First-principles data

1. MgCaO4 (space group No. 14): PBEsol energy relative to the composition-weighted average of MgO2 and CaO2 in their Pa-3 forms 19.90 meV atom⁻¹
2. MgCa3O8 (space group No. 148): HSE06 energy relative to the composition-weighted average of MgO2 and CaO2 in their Pa-3 forms 26.77 meV atom⁻¹